Calculated properties

A gadolinium atom occupying an indium lattice site in indium gallium zinc oxide (ZnInGaO4) (#160) (ordered approximant, zero net defect charge) was studied in HSE06 (remark: its small supercell probably lowers the symmetry), where its Gd self-force constant along the softest principal axis equals 8.9 eV/Å², its intermediate principal on-site spring constant k_mid of gadolinium equals 18.2 eV/Å² and its on-site force constant of Gd along the stiffest direction equals 18.2 eV/Å².